CdB2SiO6 (R-3) | DFT (PBEsol) | total (electronic + ionic) dielectric constant 9.2
Al2Co2Si (#164), ε = +2% along [0001], all other strain components zero | PBEsol+DMFT | largest lasting magnetic moment of any d shell in the paramagnetic regime 0.121 μB | largest instantaneous d-electron local moment 1.320 μB | quasi-particle mass in units of the bare band mass 1.274
TiPtZn (Cmcm) | DFT (PBEsol) | cell volume per atom 15.1 Å³ per atom
RbH2I (#59) | r2SCAN meta-GGA (remark: without LO-TO splitting) | highest-frequency Γ mode without LO–TO splitting 4386 cm^-1